Computed values

HSE06//r²SCAN+rVV10 run on Si(100) 2×1 with both atoms of every dimer bearing one H, and F in place of 3.4 H per nm², removal of one surface atom as SiF4(g), surface unit cell of 1.18 nm² (remark: not checked against measurements; an upper bound) finished: minimum removal energy over the sites sampled, any ligands coming from the surface = 4.97 eV